First-principles data

PBE gives monoclinic GaIn3N4 in Pm, monoclinic a shortest distance from Ga to another atom of 1.972 Å.
PBEsol gives monoclinic AlGa in Cm, monoclinic a shortest distance from Ga to another atom of 2.833 Å.
PBEsol gives monoclinic AlGaSb2 in Cm, monoclinic a shortest distance from Ga to another atom of 2.643 Å.
PBEsol predicts that monoclinic AlGaN2 in Cm, monoclinic has a shortest distance from Ga to another atom of 1.930 Å.